Calculated properties

r2SCAN+U and HSE06 predicts that zinc cobalt chromium oxide (ZnCoCr4O8) (F-43m) has a ν of the strongest IR band of 485 cm-1, an IIR of the strongest band of 6429 km/mol, a total IR intensity of 9136 km/mol and a largest ωLO among the polar modes of 716 cm-1. HSE06 + spin-orbit coupling gives free holes in Bi10O24Se3 (C2) (remark: The holes are so heavy that they may hop rather than move in bands, which the calculation assumes) a (S²σ/τ)_max at room temperature of 6.2 ×10¹⁰ W/(m K² s), a (S²σ/τ)_max at T = 600 K of 7.5 ×10¹⁰ W/(m K² s) and a (S²σ/τ)_max at T = 900 K of 8.7 ×10¹⁰ W/(m K² s). PBEsol predicts that Gd3ScO6 (R-3) has an ion-clamped dielectric constant of 4.55, an ε_ion of 10.8, a refractive index n of 2.13, a birefringence of 0.036, a below-bandgap Fresnel reflectance of 0.131 and an electronic polarizability of 18.6 Å³ per formula unit. r2SCAN gives barium iridium phosphide (BaIrP) (P2_13) a (1/ρ)(dρ/dT) at room temperature of 0.38 % per K, a resistivity ρ at T = 77 K of 8.1 uOhm cm, a resistivity of a 8 nm nanowire along the most favorable of the three axes at room temperature of 95 uOhm cm, a current-weighted MFP at room temperature of 7.1 nm, a τ_Drude (300 K) of 15 fs and an electronic thermal conductivity κe at room temperature estimated using the Wiedemann-Franz law of 13 W/m·K.